Q: What does DFT-r2SCAN give for a (0001)-oriented surface of ilmenite-type silver bismuthate (outermost layer Ag, subsurface 3 O)?
A: The E_vac − EF is 6.24 eV.

Task: estimate the DFT-HSE06 result for sodium on the zinc site in ZnInGaO4 (indium gallium zinc oxide) in R3m, #160 (remark: further charges may be stable).
Answer: no-phonon line energy for electron trapping by the defect in charge state 0 2.41 eV, dFC (electron capture, initial charge state 0) 1.07 eV, mean phonon energy ħω for electron capture at q = 0 47 meV, Huang–Rhys factor (lower bound) for electron capture in the 0 charge state 22.9, classical barrier for electron capture by multiphonon emission at a center of charge 0 0.42 eV and peak emission energy Eem for electron capture at charge 0 (if radiative) 1.34 eV

Task: estimate the DD-RSH-CAM result for lithium on the zinc site in ZnGeAsP in Cc, #9.
Answer: charge-state transition level (0/-1) referenced to the VBM 0.03 eV and charge-state transition level (0/-1) under the CBM 1.66 eV

Task: estimate the DFT-HSE06 result for copper on the zinc site adjacent to sodium on the zinc site in ZnO (zinc oxide) (remark: a level of Na_Zn may be missing).
Answer: Eb for (Cu_Zn–Na_Zn) (q = 0) from Cu_Zn (q = +1) + Na_Zn (q = -1) (> 0 is attractive) 0.64 eV and Eb for (Cu_Zn–Na_Zn) (q = -1) from Cu_Zn (q = 0) + Na_Zn (q = -1) (> 0 is attractive) 0.14 eV

Task: estimate the r2SCAN with HSE06 band edges result for the zinc self-interstitial in Mo2Zn3O9 in P21/m, #11 (optimal growth conditions for forming the defect) (remark: further charges may be stable).
Answer: formation energy for EF in the middle of the band gap 1.29 eV

Q: What does PBE0 give for F on O's site next to La on Al's site in α-Al2O3 in R-3c?
A: The charge-state transition level (+2/+1) referenced to the VBM is 0.87 eV and the charge-state transition level (+1/-1) referenced to the VBM is 7.34 eV.

Q: What does DFT-r2SCAN give for lanthanum on the zirconium site adjacent to tantalum on the zirconium site in m-zirconia?
A: The Eb for (La_Zr–Ta_Zr) (q = +1) from La_Zr (q = 0) + Ta_Zr (q = +1) (> 0 is attractive) is 0.08 eV, the Eb for (La_Zr–Ta_Zr) (q = 0) from La_Zr (q = -1) + Ta_Zr (q = +1) (> 0 is attractive) is 0.28 eV and the Eb for (La_Zr–Ta_Zr) (q = -1) from La_Zr (q = -1) + Ta_Zr (q = 0) (> 0 is attractive) is 0.15 eV.

Q: What does DFT-HSE06 give for tin on the germanium site adjacent to a fluorine interstitial defect in zinc-blende Si0.5Ge0.5 in F-43m, #216 (long-range-ordered alloy) (remark: shallow levels aren't counted)?
A: The highest stable charge state is 1 e and the lowest stable charge state is -1 e.

Task: estimate the DFT-r2SCAN result for a (0001)-oriented surface of Cu3Ni in R-3m, #166 (outermost layer Cu, subsurface Ni).
Answer: E_vac − EF 4.93 eV

Task: estimate the r2SCAN with HSE06 band edges result for the cadmium self-interstitial in CdNa6Cl8 in Fm-3m, #225 (remark: further charges may be stable).
Answer: photoluminescence linewidth at 300 K for recombination of a valence-band hole with the defect in charge state +1 0.66 eV

Q: What does r2SCAN with HSE06 band edges give for an arsenic-on-silicon antisite defect in CdSiAsP in Cc, #9?
A: The zero-phonon line energy E_ZPL for capture of a hole by the defect with charge 0 is 1.15 eV, the Franck-Condon shift dFC for capture of a hole by a center of charge 0 is 0.16 eV, the mean phonon energy of the q → q + 1 hole-capture transition with q = 0 is 33 meV, the lower limit on the Huang–Rhys factor for hole capture by a center of charge 0 is 4.7, the ΔEb (classical, nonradiative hole capture, q = 0) is 1.55 eV and the Eem (radiative h⁺ capture, initial charge 0) is 0.99 eV.

Task: estimate the r2SCAN with HSE06 band edges result for interstitial Ca in CaSc2O4 in Cmcm (remark: further charges may be stable).
Answer: charge-state transition level (+2/+1) referenced to the VBM 4.37 eV, charge-state transition level (+2/+1) under the CBM 0.12 eV, charge-state transition level (+1/0) referenced to the VBM 4.46 eV and charge-state transition level (+1/0) under the CBM 0.03 eV